Calculated properties

DFT (r2SCAN) predicts that the (01-11) surface of Sc4In2O9 (P-3c1) has a surface formation energy of 1.60 J/m2.
DFT (r2SCAN) predicts that a chalcopyrite NaPN2(001) slab (I-42d) has a surface formation energy of 1.87 J/m2.
DFT (r2SCAN) gives a Hf2NiGa3(001) slab (Cm) (NM calculation) a surface formation energy of 1.73 J/m2.
DFT (r2SCAN) gives the (213) surface of Cu2ZnSnS4 (I-4) (remark: may be polar) a surface formation energy of 0.55 J/m2.
DFT (r2SCAN) predicts that a (211)-oriented surface of InS (indium(II) sulfide) (I4/mmm) has a surface formation energy of 0.28 J/m2.
r2SCAN+rVV10 predicts that a C8N2F4(012) slab (P212121) has a surface formation energy of 0.13 J/m2.
DFT (r2SCAN) gives a (001)-oriented surface of Pb5Zr3Ti2O15 (PZT 60/40) (Cm) a surface formation energy of 1.07 J/m2.
DFT (r2SCAN) predicts that a TaRu2(110) slab (I4/mmm) has a surface formation energy of 2.42 J/m2.
DFT (r2SCAN) gives a HfTi3O8(-112) slab (P-1) a surface formation energy of 1.05 J/m2.
DFT (r2SCAN) gives a PdSiS3(20-1) slab (C2/m) a surface formation energy of 0.04 J/m2.
DFT (r2SCAN) gives a cubic dirubidium telluride(110) slab a surface formation energy of 0.19 J/m2.
r2SCAN+rVV10 gives an InAlS2(10-13) slab (P3m1) (remark: may be polar) a surface formation energy of 0.31 J/m2.
DFT (r2SCAN) gives a HfZr3N2(001) slab (Amm2) a surface formation energy of 2.18 J/m2.
DFT (r2SCAN) predicts that a Sr2PtAs2(121) slab (Immm) has a surface formation energy of 0.68 J/m2.
r2SCAN+rVV10 predicts that a (0001)-oriented surface of Cs2PtF6 (caesium hexafluoroplatinate(IV)) (P-3m1) has a surface formation energy of 0.21 J/m2.
DFT (r2SCAN) gives a Nb4W2Mo3(01-11) slab (P-3m1) a surface formation energy of 3.07 J/m2.
r2SCAN+rVV10 predicts that a (221)-oriented surface of CaO (burnt lime) (Pm-3m) has a surface formation energy of 0.65 J/m2. In experiments on CaO (Fm-3m), the mean surface energy is 1.31 J/m² (298 K, surface enthalpy).
DFT (r2SCAN) predicts that a Zr12Tl3Sn(111) slab (Im-3m) has a surface formation energy of 1.55 J/m2.
DFT (r2SCAN) gives a (131)-oriented surface of YSi2 (yttrium disilicide) (Cmmm) a surface formation energy of 0.80 J/m2.
r2SCAN+rVV10 gives the (001) surface of Cd4Te2SeS (I-42m) a surface formation energy of 0.52 J/m2.
DFT (r2SCAN) gives a Nb5Te4(530) slab (I4/m) a surface formation energy of 0.37 J/m2.
DFT (r2SCAN) gives a (10-10)-oriented surface of Ba3CdTa2O9 (barium cadmium tantalate) (P-3m1) a surface formation energy of 1.08 J/m2.
DFT (r2SCAN) gives a Ti3PdAl4(104) slab (P4/mmm) a surface formation energy of 1.74 J/m2.
DFT (r2SCAN) gives the (110) surface of Ag5Zn4Al (P4/mmm) a surface formation energy of 0.91 J/m2.